trigonal Ni2Al3 [P-3m1], vacancy-assisted Be migration, Ni sublattice, paired with V_Ni, rich limits at the elemental references or the onset of spontaneous vacancy formation, other compounds not considered; r2SCAN (remark: this method missed its lab check; the whole cell distorts, so it may depend on the cell's size; an upper bound; diffusion in real samples may be far faster); activation energy of diffusion with equilibrium vacancies (Ni-rich): 4.77 eV; activation energy of diffusion with equilibrium vacancies (Al-rich): 3.18 eV
cubic CoSi2 (cobalt disilicide) [Fm-3m], vacancy-assisted Sb migration, Si sublattice, paired with V_Si, rich limits at the elemental references or the onset of spontaneous vacancy formation, other compounds not considered; RPBE on r2SCAN geometries (remark: the same calculation in r2SCAN missed its lab check; an upper bound; diffusion in real samples may be far faster); activation energy of diffusion with equilibrium vacancies (Co-rich): 2.62 eV; activation energy of diffusion with equilibrium vacancies (Si-rich): 3.24 eV
cubic Nb (niobium metal) [Im-3m], vacancy-assisted Hf migration, substituting for Nb, as a complex with a vacant Nb site; optB86b-vdW on r2SCAN geometries (remark: the same calculation in r2SCAN missed its lab check on differences between solutes); activation energy of diffusion with equilibrium vacancies: 3.09 eV; activation energy of diffusion at a fixed vacancy concentration: 0.29 eV
cubic RuTi [Pm-3m], vacancy-assisted Ge migration, Ti sublattice, paired with V_Ti, rich limits at the elemental references or the onset of spontaneous vacancy formation, other compounds not considered; optB86b-vdW on r2SCAN geometries (remark: the same calculation in r2SCAN missed its lab check; an upper bound; diffusion in real samples may be far faster); activation energy of diffusion with equilibrium vacancies (Ru-rich): 4.57 eV; activation energy of diffusion with equilibrium vacancies (Ti-rich): 6.10 eV
tetragonal Ru2Al3 [I4/mmm], migration of the Al vacancy, self-diffusion, chemical potentials bounded by the elemental phases or spontaneous vacancy formation, competing compounds not considered; RPBE on r2SCAN geometries (remark: the same calculation in r2SCAN missed its lab check; an upper bound; diffusion in real samples may be far faster); activation energy of diffusion with equilibrium vacancies (Ru-rich): 2.54 eV; activation energy of diffusion with equilibrium vacancies (Al-rich): 3.66 eV
orthorhombic RhSi (rhodium silicide) [Pnma], vacancy-assisted Mg migration, Si sublattice, paired with V_Si, lattice parameters b < a < c, rich limits at the elemental references or the onset of spontaneous vacancy formation, other compounds not considered; r2SCAN (remark: this method missed its lab check; diffusion in real samples may be far faster); activation energy of diffusion with equilibrium vacancies (Rh-rich): 2.14 eV; activation energy of diffusion with equilibrium vacancies (Si-rich): 3.83 eV
Ti2CN [I41/amd], Mg migration by the vacancy mechanism, an ordered alloy, on Ti's site, paired with a vacancy of Ti; PBEsol on r2SCAN geometries (remark: the same calculation in r2SCAN missed its lab check; diffusion in real samples may be far faster); activation energy of diffusion with equilibrium vacancies (against bulk Ti): 10.60 eV
Re [P63/mmc], Bi migration by the vacancy mechanism, on Re's site, paired with a vacancy of Re; optB86b-vdW on r2SCAN geometries (remark: the same calculation in r2SCAN missed its lab check on differences between solutes); activation energy of diffusion with equilibrium vacancies: 4.53 eV; activation energy of diffusion at a fixed vacancy concentration: 1.20 eV
Ag [Fm-3m], Ni migration by the vacancy mechanism, on Ag's site, paired with a vacancy of Ag; optB86b-vdW on r2SCAN geometries (remark: the same calculation in r2SCAN missed its lab check on differences between solutes); activation energy of diffusion with equilibrium vacancies: 1.91 eV; activation energy of diffusion at a fixed vacancy concentration: 0.96 eV
orthorhombic TiSi (titanium monosilicide) [Pnma], vacancy-assisted Cu migration, substituting for Si, with an Si vacancy partner, cell setting b < c < a, rich conditions bounded by the elemental phases or by spontaneous vacancy formation, other compounds neglected; RPBE on r2SCAN geometries (remark: the same calculation in r2SCAN missed its lab check; an upper bound; diffusion in real samples may be far faster); activation energy of diffusion with equilibrium vacancies (Ti-rich): 3.84 eV; activation energy of diffusion with equilibrium vacancies (Si-rich): 5.32 eV
cubic TiN (titanium mononitride) [Fm-3m], vacancy-assisted Sb migration, Ti sublattice, paired with V_Ti, rich limits at the elemental references or the onset of spontaneous vacancy formation, other compounds not considered; PBEsol on r2SCAN geometries (remark: the same calculation in r2SCAN missed its lab check; diffusion in real samples may be far faster); activation energy of diffusion with equilibrium vacancies (Ti-rich): 6.01 eV; activation energy of diffusion with equilibrium vacancies (N-rich): 3.47 eV
ZrN [Fm-3m], Ca migration by the vacancy mechanism, on Zr's site, paired with a vacancy of Zr, rich limits set by the pure elements or spontaneous vacancies, ignoring other compounds; PBEsol on r2SCAN geometries (remark: the same calculation in r2SCAN missed its lab check; diffusion in real samples may be far faster); activation energy of diffusion with equilibrium vacancies (Zr-rich): 7.57 eV; activation energy of diffusion with equilibrium vacancies (N-rich): 4.59 eV
cubic RhAl (rhodium aluminide) [Pm-3m], vacancy-assisted Zn migration, Al sublattice, paired with V_Al, rich limits at the elemental references or the onset of spontaneous vacancy formation, other compounds not considered; RPBE on r2SCAN geometries (remark: the same calculation in r2SCAN missed its lab check; diffusion in real samples may be far faster); activation energy of diffusion with equilibrium vacancies (Rh-rich): 1.98 eV; activation energy of diffusion with equilibrium vacancies (Al-rich): 3.57 eV
cubic Ni3Si (trinickel silicide) [Pm-3m], vacancy-assisted Y migration, Ni sublattice, paired with V_Ni, rich limits at the elemental references or the onset of spontaneous vacancy formation, other compounds not considered; optB86b-vdW on r2SCAN geometries (remark: the same calculation in r2SCAN missed its lab check; diffusion in real samples may be far faster); activation energy of diffusion with equilibrium vacancies (Ni-rich): 2.08 eV; activation energy of diffusion with equilibrium vacancies (Si-rich): 1.48 eV
tetragonal MoSi2 (molybdenum disilicide) [I4/mmm], vacancy-assisted vanadium migration, Mo sublattice, paired with V_Mo, rich limits at the elemental references or the onset of spontaneous vacancy formation, other compounds not considered; PBEsol on r2SCAN geometries (remark: the same calculation in r2SCAN missed its lab check; may not be converged with the cell's size; an upper bound; diffusion in real samples may be far faster); activation energy of diffusion with equilibrium vacancies (Mo-rich): 10.04 eV; activation energy of diffusion with equilibrium vacancies (Si-rich): 8.23 eV
orthorhombic Mo2C (dimolybdenum carbide) [Pbcn], vacancy-assisted Sn migration, substituting for Mo, with an Mo vacancy partner, cell setting a < c < b, rich conditions bounded by the elemental phases or by spontaneous vacancy formation, other compounds neglected; r2SCAN (remark: this method missed its lab check; diffusion in real samples may be far faster); activation energy of diffusion with equilibrium vacancies (Mo-rich): 4.93 eV; activation energy of diffusion with equilibrium vacancies (C-rich): 4.68 eV
cubic RuSi (ruthenium monosilicide) [Pm-3m], vacancy-assisted Ge migration, Ru sublattice, paired with V_Ru, rich limits at the elemental references or the onset of spontaneous vacancy formation, other compounds not considered; PBEsol on r2SCAN geometries (remark: the same calculation in r2SCAN missed its lab check; may not be converged with the cell's size; an upper bound; diffusion in real samples may be far faster); activation energy of diffusion with equilibrium vacancies (Ru-rich): 4.41 eV; activation energy of diffusion with equilibrium vacancies (Si-rich): 3.49 eV
cubic ScAl [Pm-3m], vacancy-assisted Ge migration, Al sublattice, paired with V_Al, rich limits at the elemental references or the onset of spontaneous vacancy formation, other compounds not considered; r2SCAN (remark: this method missed its lab check; the whole cell distorts, so it may depend on the cell's size; an upper bound; diffusion in real samples may be far faster); activation energy of diffusion with equilibrium vacancies (Sc-rich): 2.91 eV; activation energy of diffusion with equilibrium vacancies (Al-rich): 3.89 eV
hexagonal VN (vanadium mononitride) [P-6m2], vacancy-assisted Na migration, substitutional on the V site, paired with a V vacancy, chemical potentials limited by the elemental phases or spontaneous vacancy formation, competing compounds neglected; r2SCAN (remark: this method missed its lab check; a structure wasn't relaxed in its final electronic state; diffusion in real samples may be far faster); activation energy of diffusion with equilibrium vacancies (V-rich): 6.66 eV; activation energy of diffusion with equilibrium vacancies (N-rich): 3.95 eV
hexagonal TaN (tantalum mononitride) [P-6m2], vacancy-assisted Rh migration, Ta sublattice, paired with V_Ta, rich limits at the elemental references or the onset of spontaneous vacancy formation, other compounds not considered; RPBE on r2SCAN geometries (remark: the same calculation in r2SCAN missed its lab check; diffusion in real samples may be far faster); activation energy of diffusion with equilibrium vacancies (Ta-rich): 5.56 eV; activation energy of diffusion with equilibrium vacancies (N-rich): 3.67 eV
tetragonal Nb4N3 [I4/mmm], vacancy-assisted Sc migration, Nb sublattice, paired with V_Nb, rich limits at the elemental references or the onset of spontaneous vacancy formation, other compounds not considered; RPBE on r2SCAN geometries (remark: the same calculation in r2SCAN missed its lab check; diffusion in real samples may be far faster); activation energy of diffusion with equilibrium vacancies (Nb-rich): 4.72 eV; activation energy of diffusion with equilibrium vacancies (N-rich): 3.35 eV
Os [P63/mmc], Hf migration by the vacancy mechanism, on Os's site, paired with a vacancy of Os; r2SCAN (remark: this method missed its lab check on differences between solutes); activation energy of diffusion with equilibrium vacancies: 6.04 eV; activation energy of diffusion at a fixed vacancy concentration: 2.76 eV
hexagonal NbSi2 (niobium disilicide) [P6222], vacancy-assisted Zr migration, Nb sublattice, paired with V_Nb, rich limits at the elemental references or the onset of spontaneous vacancy formation, other compounds not considered; optB86b-vdW on r2SCAN geometries (remark: the same calculation in r2SCAN missed its lab check; an upper bound; diffusion in real samples may be far faster); activation energy of diffusion with equilibrium vacancies (Nb-rich): 8.24 eV; activation energy of diffusion with equilibrium vacancies (Si-rich): 6.65 eV
cubic RuAl (ruthenium aluminide) [Pm-3m], vacancy-assisted Ca migration, Ru sublattice, paired with V_Ru, rich limits at the elemental references or the onset of spontaneous vacancy formation, other compounds not considered; optB86b-vdW on r2SCAN geometries (remark: the same calculation in r2SCAN missed its lab check; an upper bound; diffusion in real samples may be far faster); activation energy of diffusion with equilibrium vacancies (Ru-rich): 3.53 eV; activation energy of diffusion with equilibrium vacancies (Al-rich): 2.27 eV